First-principles data

1. BaCdPt2In [F222]: r2SCAN lattice parameter a 6.341 angstrom, b lattice parameter 6.342 angstrom, length of lattice vector c 11.94 angstrom, theoretical density 10.44 g/cm3, average nearest-neighbor distance ⟨d<sub>NN</sub>⟩ 2.869 angstrom